Calculated properties

Compound  Symmetry  Case  Functional  Remark  Result
monoclinic HfO2(-111) hydroxylated to 2.3 bridged and 2.3 terminal OH groups/nm²  -  surface O atom (bonded to 3 Hf, and to S of the adsorbate; 1.0 Å below the adsorbate-free surface's top heavy atom) beside intact adsorbed SO2, surface concentration Γ = 0.76 nm⁻²  PBEsol ΔSCF on r2SCAN+rVV10 geometries  its lab check passed, but had no case like this  O 1s binding energy (referenced to the vacuum level of the adsorbate-free surface, calibrated to one measured line) 537.07 eV; O 1s core-level shift with respect to the substrate line 1.73 eV
clean W(110)  -  reaction CCTBA → CO* + C11H10Co2O5* (dissociative adsorption), A = 1.13 nm² per surface cell  r2SCAN+rVV10  the saddle may be that of another motion  difference in zero-point energy between the transition state and the adsorbed state -0.07 eV; ZPE correction to the apparent activation barrier, measured from the separated reactants -0.13 eV
O vacancy with added H near the amorphous HfO2/amorphous InGaZnO4 interface  -  1.9 Å into the a-HfO2 from interface 1  HSE  one site in one model; includes a wider rearrangement of the stack; a lower structure may be missing; the passivant doesn't stay bonded at the defect; not checked against measurements  ΔE_pass relative to H2 molecules, EF at mid-gap of a-InGaZnO4 (negative = exothermic) -2.39 eV
4H-SiC  P63mc  Ga on Si's site next to Mg on Si's site, 4H polytype, charge -1, spin 1, on the hexagonal site of Si and the quasi-cubic site of Si, about C1 symmetry, nucleus: Si with 4 C at 1.85 to 1.89 Å, 5.02 Å from the atom with the most spin  HSE  the ground state is unsure; the isotropic part lacks core polarization  isotropic hyperfine constant a(²⁹Si) 14.4 MHz; axial spin-dipolar term b of the ²⁹Si A-tensor (A∥ = a_iso + 2b) 0.25 MHz
θ-aluminum oxide  C2/m  missing aluminum atom (VAl), on Al bonded to 4 O at 1.77 Å on average, magnetization 2 μB per cell at charge -1 and 1 μB per cell at charge -2, not the lowest-energy form at charge -1  HISS  from an extrapolated curve; such barriers missed their lab check, and real ones can be far lower  height of the crossing point above the initial-state minimum in the configuration coordinate diagram, electron capture at q = -1 2.32 eV; classical barrier for hole capture at charge state -2 (configuration-coordinate diagram) 0.08 eV
ordinary-density a-SiO2 constructed with a bond-switching algorithm  -  one Cl2 molecule, at one cell's bottleneck, in a ring of 8 Si and 8 O atoms, centred 2.41 Å from the nearest atom of the undisturbed glass, closest contact Cl to O 2.65 Å  r2SCAN+rVV10  the glass is a bond-switching model  hop distance over the barrier 3.3 Å; maximum host-atom displacement between the endpoints of the migration step 0.5 Å; diffusion barrier of that individual hop from its less stable site, with coarser settings 0.28 eV; saddle-point energy of that single hop relative to its lower-energy endpoint (lower-precision settings) 0.96 eV
amorphous phase of In-Ga-Zn-O with 2:3:1 cation stoichiometry  -  In atom (bonded to 6 O; to 5 O without the defect; 2.74 Å from the defect) at interstitial H (charge -1; as a hydroxyl; nearest metals In at 2.6 Å, Ga at 2.6 Å, In at 2.7 Å, Ga at 2.8 Å and In at 2.8 Å)  r²SCAN  not checked against measurements; a learned potential made the glass; metals trap two of the electrons, and in HSE06 such forms are almost never as stable as charge +1; includes a lasting rearrangement of the glass; without the cell's charged background, about 0.2 eV higher per unit of positive charge; with the core hole its sign may differ  In 1s binding energy shift in the initial-state approximation, relative to the In mean in the pristine film -0.65 eV; ΔEB(In 1s, initial state) with respect to the same site in the defect-free cell -0.73 eV
fluorine substituting for oxygen in amorphous gallium zinc oxide with Ga:Zn = 1:1  -  O site originally coordinated by two Ga at 1.83 and 1.88 Å and one Zn at 1.99 Å  r²SCAN  a learned potential made the glass; not checked against measurements; one site in one model  Fermi level, counted upwards from the conduction band minimum, at which the ion takes two electrons and parts into a neutral O vacancy and a distant ion (charge +1) 0.42 eV
clean Mo(110)  -  band of the antisymmetric C-H stretch of CH3 bonded to three Mo (one mode per cell) at the reacting site after the step OMe* → O* + CH3* (earlier: OMe is adsorbed alone), in-plane cell area of 1.1 nm²  GGA-PBEsol  the product may have lower forms  average length of the stretching bonds 1.144 Å
short-circuited capacitor of tetragonal P4mm BaTiO3(001) with VN(001) electrodes  -  16 cation planes thick, ending in TiO2 below and BaO above, rock-salt VN strained to fit the film, abrupt single-domain model, polarized away from the top interface, at the interface that the polarization points toward  r2SCAN+rVV10  not checked against measurements  distance between the film's outermost cation plane and the first electrode plane 2.01 Å; electrode rumpling (first atomic layer) 0.22 Å; QTAIM charge per unit area on the closer half of the electrode 1.76 e/nm²; ⟨q_Bader⟩ of the film's outermost O atoms -1.27 e; signed distance from the film's outermost cation plane to its outermost oxygen atom (outward positive) -0.03 Å
thermal ALD of CuAl2 on Al/Cu-terminated θ-CuAl2(101) from [CuCl]3, then Al(CH3)2Cl, then H2  -  doses: 10 Pa for 2 s then 100 Pa for 10 s then 100 Pa for 10 s, with 5 s purges  a mean-field microkinetic model on optB88-vdW//rev-vdW-DF2 (worse than guessing on published processes)  this model missed its lab check; growth may be false or begin too cold, as the functionals may put it too far downhill; growth from the precursor alone may be false; saturation is unsure, as dense layers rebuild the surface; self-limited growth, off the film's composition, with solid C favoured; the amount may depend on the film's assumed reach  net Al gain per ALD cycle at a substrate temperature of 400 °C 6.4 atoms/nm²; net Cu gain per ALD cycle at a substrate temperature of 400 °C 14 atoms/nm²
hexagonal La2O3  P-3m1  Ti on La's site, net spin 0 μB at charge +1 and 1 μB at charge 0  r²SCAN  from an extrapolated curve; such values missed their lab check  reorganization energy in charge state 0, from the optimized geometry of charge state +1 1.06 eV; Huang-Rhys parameter for charge state 0, from the relaxed geometry of charge state +1 28
Si-F bond breaking on halogen-etched silicon with H2O as the attacking species (Si(SiH3)3-F cluster, aq.)  -  +4 explicit H2O, pure H2O, associative  r2SCAN-D4/SMD//B3LYP-D4  this method missed its lab check  activation free energy at 25 °C (largest rise from the reactants or any earlier minimum) 67.6 kJ mol⁻¹; log10 of the Eyring rate constant per bond (s⁻¹) in pure water at 25 °C 1.0
an extra Li atom in amorphous Cu50Ta50  -  relaxed from the largest voids, mean over sites  PBEsol on r2SCAN geometries  not checked against measurements; a learned potential made the glass  solution energy with bulk lithium as the reference state 0.57 eV; E_sol(TS) of the lowest-barrier hop, ref. bulk Li 1.48 eV
amorphous Al2O3 with an amorphous ZrO2 overlayer  -  O atom (bonded to 1 Al at 1.77 Å and 3 Zr at 2.00 to 2.72 Å; 2.2 Å from the defect's centre; 0.3 Å into the amorphous ZrO2 from the interface) at an O vacancy (charge 0; 0.5 Å into the amorphous Al2O3 from the interface) in a stack  PBEsol ΔSCF on HSE06 geometries  atoms' shifts narrowly missed their lab check; one small model of the interface  ΔBE (O 1s, same atom, with defect minus without) 0.19 eV; initial-state part of the defect-induced O 1s BE shift (same atom, with vs. without the defect) 0.21 eV; final-state (screening) contribution to the O 1s binding energy shift relative to the same atom in the defect-free structure -0.02 eV
interstitial O near the interface of amorphous HfO2 on amorphous InGa3Zn2O8  -  0.3 Å into the amorphous InGa3Zn2O8 from interface 1, bonded to 1 O + 2 Zn at charge +1, bonded to 2 Hf + 2 Zn at charge -2  HSE  one site in one model; not converged with the cell's size; this method missed its lab check; includes rebonding  vertical trap level ET − EV(a-InGa3Zn2O8) for charge +1 → 0 3.56 eV; lattice relaxation energy following the vertical +1 → 0 transition 1.80 eV; configuration-coordinate difference ΔQ between the +1 and 0 charge states 7.6 amu^½ Å
Zn at the Ir(111)/TiN(111) coincidence interface with N-terminated TiN  -  areal solute density 1/1.02 nm⁻², commensurate 16:13 surface cells, θ = 13.9°, ε(TiN) = 0.8%, 0.8%  RPBE  the same calculation in r2SCAN missed its lab check; an idealized interface, with no sites tried inside the TiN  ΔW_sep per solute atom (Rice-Wang), solute on the Ir fracture surface, negative for embrittlement -1.44 eV
polar orthorhombic (Pca21) ZrO2 with La on 6.25% of the cation sites and Cl on 3.12% of the anion sites  -  zero external stress, one Zr30La2O62Cl2 SQS supercell, one domain, index 1 for the long axis and 3 for the polar axis, pointing along P relative to fluorite  r2SCAN+rVV10  -  e33^clamped-ion 0.59 C/m2; internal-strain contribution to the piezoelectric constant e33 -2.47 C/m2; elastic constant C33 without internal-strain relaxation 394 GPa
(0001) surface of β-Si3N4 covered with NH2 (6.0 nm⁻²) and NH (6.0 nm⁻²)  -  reaction N-SiH(NH2)2* + NH3 → N-Si(NH2)3* + H2 (co-reactant's ligand exchange; following N-H* + SiH2Cl2 → N-SiH2Cl* + HCl and then N-SiH2Cl* + NH3 → N-SiH2(NH2)* + HCl and then N-SiH2(NH2)* + NH3 → N-SiH(NH2)2* + H2; the grafted Si is bonded to one NH of the surface), in-plane supercell area of 1.50 nm²  r2SCAN+rVV10  charges from the smooth valence density  AIM charge of the reacting Si atom in the transition structure 3.06 e; AIM charge of the reacting N atom in the transition structure -1.55 e
CHCHCHC/Ir(100)  -  -  rev-vdW-DF2  -  d_min(C–Ir), adsorbate C to surface Ir 2.06 Å; largest C-C bond length inside the adsorbate 1.49 Å; largest C-H bond length inside the adsorbate 1.10 Å
zinc-blende Si0.5Ge0.5  -  silver-on-silicon substitution (AgSi), an ordered alloy, charge +1, spin 1, about Cs symmetry, nucleus: Si with 4 Ge at 2.37 to 2.40 Å, 4.72 Å from the atom with the most spin, mean of 2 alike  r2SCAN on HSE06 geometries  -  spin-up minus spin-down electron count in the atom's Voronoi cell 0.034 electrons
SiH3CH3* → CH3* + SiH3* step on Si-terminated tetragonal-phase MoSi2(112) at a pre-coverage of 16.9 Si nm⁻²  -  in-plane cell area 1.24 nm²  harmonic transition-state theory on optB88-vdW//rev-vdW-DF2  the same calculation in rev-vdW-DF2 missed its lab check on clean surfaces' barriers; the layer has a lower arrangement that the search missed; the surface itself rearranges; counts from the reactant's rearranged layer; the top may be too high, as its layer is in a higher form than the reactant's  log10 γ at 300 °C, γ = reaction probability per gas-surface collision -13.5
cubic yttria  -  chlorine-on-oxygen substitution (ClO), total magnetization (μB): 1 for q = 0, 2 for q = -1  HISS  the host also self-traps holes; such values missed their lab check  luminescence band width at 0 K for capture of a hole by the defect with charge -1 0.57 eV
the transition state of the gas-phase ligand exchange Ti(CH3)Cl3 + SiCl4 → TiCl4 + SiCl3CH3  -  singlet path  ωB97X-D3(BJ)  -  length of the forming Si–C bond 2.28 Å; Mayer bond order (MBO) of the Si–C bond being formed 0.52
reaction Ru(EtCp)2(g) + AlH(CH3)2(g) → RuAl(s) + 14/3 CH3CCH(g) + 5/12 C2H4(g) + 7/6 CH4(g)  -  -  ωB97M-V with measured sublimation enthalpies and rev-vdW-DF2's formation energy of the solid  this method missed its lab check  reaction enthalpy at 298 K 5.95 eV
clean Ni(111)  -  ordered monolayer of the carboxylic acid C3H6O2 (R-COOH → RCOO* + ½ H2, R = ethyl), areal density 3.85 nm⁻², 1-molecule supercell  rev-vdW-DF2  not checked against measurements  SAM formation energy per molecule vs the unfunctionalized surface and gas-phase precursor (negative if exothermic) -0.97 eV; reaction energy per unit area relative to the uncoated surface and gas-phase molecules (negative = favorable) -3.7 eV/nm²; Φ_bare 5.37 eV
Al3 Ni2  P-3m1  free-standing (10-10) nanofilm (thickness 1.8 nm), 16 atomic layers, symmetric Al termination  r²SCAN  -  N(EF) 0.250 states/(eV atom)
Ti-doped polar orthorhombic HfO2 (Pca2₁) with Ti on 6.25% of cation sites  -  biaxially strained (+2%) (001) film, single Hf30Ti2O64 SQS, coherent polarization reversal through the tetragonal structure  r²SCAN  not checked against measurements; the tetragonal structure is no minimum here, so the path may pass by others  end-point energy difference of the switching path (final minus initial) at fixed dopant arrangement 2.8 meV per formula unit; Psp (half the switching charge along c) 40.1 μC/cm2
one incorporated water molecule, molecular or as an OH pair, in amorphous Ga-Zn-O with atomic ratio Ga:Zn = 2:1  -  averaged over void-adjacent sites, EF at the CBM, relative to H₂O(g)  HSE  a learned potential made the glass; not checked against measurements, and a related check on crystals missed; without dispersion  ΔEf, charge 0, two hydroxyls -0.72 eV; defect formation energy in charge state 0, molecular (undissociated) form -0.49 eV
amorphous Ga-Zn oxide (Ga:Zn = 5:1)  -  O atom (bonded to 2 Ga and 2 Zn; 3.02 Å from the defect) at an O vacancy (charge 0; the missing O was bonded to 3 Ga; nearest metals Ga at 1.5 Å, Ga at 1.8 Å, Ga at 2.4 Å, Zn at 3.2 Å and Ga at 3.5 Å)  r²SCAN  not checked against measurements; a learned potential made the glass; with the core hole its sign may differ  O 1s binding energy shift in the initial-state approximation, relative to the O mean in the pristine film 0.07 eV; ΔEB(O 1s, initial state) with respect to the same site in the defect-free cell -0.04 eV
As2Se3 in non-crystalline form  -  reaction As-As + HF → As-F + H-As of one molecule with one As-As bond, at one 2.57 Å bond picked for a low product, with the attacked As bonded to 2 Se and 1 As, and the leaving As to 2 Se and 1 As at angles of 97° and 98° to the bond, before the molecule comes  r2SCAN+rVV10  a learned potential made the glass  partial charge of the attacked arsenic from Bader analysis 0.33 e; Bader charge on the leaving As atom 0.36 e
bare Au(111)  -  band of the symmetric C-H stretch of CH3 bonded to Si (3 modes per cell) at the reacting site after the step SiMe3(NMe2) → SiMe3* + NMe2*, 1.2 nm² cell  rev-vdW-DF2  not checked against measurements; the real surface's full reconstruction is left out; the product may have lower forms  out-of-plane IR intensity per cell 9.3 km/mol